Simulation summary

FePd₁₂Al₃ (P4/mmm) by DFT-r2SCAN => density of states at the Fermi level 0.72 per eV per atom
Y₄SiTeSe₂ (P2/m) by r2SCAN+rVV10 => density of states at the Fermi level 0.33 per eV per atom
YNbNi₁₀ (Pmmm) by DFT-r2SCAN => density of states at the Fermi level 0.78 per eV per atom
Ca₂Pd₂In₃ (C2/m) by DFT-r2SCAN => density of states at the Fermi level 0.38 per eV per atom
Mg₃Ga₄ (Immm) by DFT-r2SCAN => density of states at the Fermi level 0.33 per eV per atom
Ni₅Ir (C2/m) by DFT-r2SCAN => density of states at the Fermi level 1.11 per eV per atom
Zr3Al5 (I4/mmm) by DFT-r2SCAN => density of states at the Fermi level 0.42 per eV per atom
Ta₃Ni₂Si (Fd3̄m) by DFT-r2SCAN => density of states at the Fermi level 0.66 per eV per atom
Pt₂NiIn (I4/mmm) by DFT-r2SCAN => density of states at the Fermi level 0.54 per eV per atom
Cs2LiCrS4 (Fddd) by r2SCAN+rVV10 => density of states at the Fermi level 0.49 per eV per atom
PdPt₅Zn₂ (Pbam) by DFT-r2SCAN => density of states at the Fermi level 0.98 per eV per atom
Mn₂TiSe₃ (Pm) by r2SCAN+rVV10 => density of states at the Fermi level 0.34 per eV per atom